First-principles data

HSE06 predicts that Al on Zr's site next to Ta on Zr's site in monoclinic ZrO2 in P21/c (charge -1, spin 1/2, about C1 symmetry, nucleus: Zr with 7 O at 2.06 to 2.34 Å, 3.24 Å from the atom with the most spin) (remark: hardly checked against measurements for such a metal; the isotropic part is numerically unsure by about 3 MHz; the isotropic part lacks core polarization) has an isotropic ⁹¹Zr hyperfine coupling a of 15.3 MHz.
HSE06 predicts that the Al_{Zr}–Y_{Hf} center in ordered Hf₀.₅Zr₀.₅O₂ in #7 (polar orthorhombic phase, Hf and Zr in alternate (001) planes, charge -1, spin 1/2, about C1 symmetry, nucleus: Zr with 7 O at 2.02 to 2.40 Å, 2.4 Å from the atom with the most spin) (remark: this charge is never the stable one; the isotropic part is numerically unsure by about 3 MHz; the isotropic part lacks core polarization) has an isotropic ⁹¹Zr hyperfine coupling a of 6.91 MHz.
r2SCAN on HSE06 geometries gives the V_{O}–V_{O} center in zircon (ZrSiO₄) (charge +1, spin 1/2, about C2v symmetry, nucleus: Zr with 6 O at 2.11 to 2.23 Å, 2.95 Å from the atom with the most spin) (remark: hardly checked against measurements for such a metal; much of the isotropic part may be the PAW potential's error; the isotropic part is numerically unsure by about 3 MHz; the orbital term is left out, and may be large; the isotropic part lacks core polarization; in a test radical the isotropic part was over 25% off the all-electron value) an isotropic ⁹¹Zr hyperfine coupling a of 34.1 MHz.